First-principles data

crystal & system & method & remark & result \\
\hline
corundum-type Ga$_2$O$_3$ & vacant O lattice site, neutral & DFT-PBEsol & a lower structure may have been missed; this charge state may not be the stable one & distance from the vacancy to the nearest Ga atom 1.62 Å; d(vacancy–Ga) for the 2nd nearest Ga 1.67 Å; d(vac–Ga) for the 3rd–4th nearest Ga atoms 2.19 Å \\
cubic GaAs & vacant As lattice site, charge +3 & DFT-PBEsol & a lower structure may have been missed; this charge state may not be the stable one & distance of the 4 nearest-neighbour Ga atoms from the vacant lattice site 2.99 Å \\